Calculated properties

tetragonal CuHg₂GaS₄ in I4̄, No. 82
functional: DFT-HSE06
κ_lat (a axis, 300 K, HSE06 BTE): 1.49 W m⁻¹ K⁻¹
HSE06 phonon thermal conductivity in the b direction at room temperature from Boltzmann transport theory: 1.49 W m⁻¹ K⁻¹
κ_L,c (300 K, BTE, HSE06): 1.32 W m⁻¹ K⁻¹
phonon mean free path at which the normalized cumulative κ_L reaches 0.5 (BTE with HSE06, T = 300 K): 88.9 nm
average isotopically pure lattice thermal conductivity at room temperature (BTE, HSE06): 1.44 W m⁻¹ K⁻¹
fraction of the scattering of heat-carrying phonons arising from four-phonon (4ph) processes in an HSE06 Boltzmann transport calculation at room temperature: 29.0 %

rhombohedral AlVO₃ in R3̄, No. 148
functional: DFT-HSE06
remark: without scattering by spins
κ_lat (a axis, 300 K, HSE06 BTE): 21.02 W m⁻¹ K⁻¹
HSE06 phonon thermal conductivity in the b direction at room temperature from Boltzmann transport theory: 21.02 W m⁻¹ K⁻¹
κ_L,c (300 K, BTE, HSE06): 22.76 W m⁻¹ K⁻¹
average isotopically pure lattice thermal conductivity at room temperature (BTE, HSE06): 21.62 W m⁻¹ K⁻¹
phonon thermal conductivity in the direction of highest conductivity at room temperature from HSE06 Boltzmann transport calculations: 22.76 W m⁻¹ K⁻¹

Y2ZrO5 in Pnma
functional: DFT-HSE06
κ_lat (a axis, 300 K, HSE06 BTE): 5.46 W m⁻¹ K⁻¹
HSE06 phonon thermal conductivity in the b direction at room temperature from Boltzmann transport theory: 7.22 W m⁻¹ K⁻¹
κ_L,c (300 K, BTE, HSE06): 6.28 W m⁻¹ K⁻¹
phonon mean free path at which the normalized cumulative κ_L reaches 0.5 (BTE with HSE06, T = 300 K): 33.1 nm
average isotopically pure lattice thermal conductivity at room temperature (BTE, HSE06): 6.35 W m⁻¹ K⁻¹
fraction of the scattering of heat-carrying phonons arising from four-phonon (4ph) processes in an HSE06 Boltzmann transport calculation at room temperature: 4.6 %

orthorhombic gadolinium orthogallate in Pnma, No. 62
functional: DFT-HSE06
remark: without scattering by spins
κ_lat (a axis, 300 K, HSE06 BTE): 5.78 W m⁻¹ K⁻¹
HSE06 phonon thermal conductivity in the b direction at room temperature from Boltzmann transport theory: 6.71 W m⁻¹ K⁻¹
κ_L,c (300 K, BTE, HSE06): 6.90 W m⁻¹ K⁻¹
average isotopically pure lattice thermal conductivity at room temperature (BTE, HSE06): 6.52 W m⁻¹ K⁻¹
phonon thermal conductivity in the direction of highest conductivity at room temperature from HSE06 Boltzmann transport calculations: 6.90 W m⁻¹ K⁻¹